DFT results

Compound  System  Method  Shortest bond from adsorbate S to surface Ag [Å]  Largest change in S-H bond length on adsorption [Å]
H2S adsorbed on bare Ag(111)  coverage 0.87 per nm², intact  r2SCAN+rVV10  2.75  0.005